{"formula": "CdIn4P4Se", "sg": "R3m", "xc": "MACE-MPA-0 (machine-learned potential)", "GH [GPa]": 23.68, "Hill Young's modulus EH [GPa]": 62.94, "stiffness matrix element C11 [GPa]": 100.4, "stiffness matrix element C12 [GPa]": 44.07, "stiffness matrix element C13 [GPa]": 38.09, "stiffness matrix element C33 [GPa]": 109.9}
{"formula": "cesium hexafluorobromate", "sg": "R-3m", "case": "+1.5% equibiaxial strain in (11-20)", "xc": "LDA", "lowest optical-branch frequency at the BZ center (negative for an imaginary mode) [cm-1]": 48.07}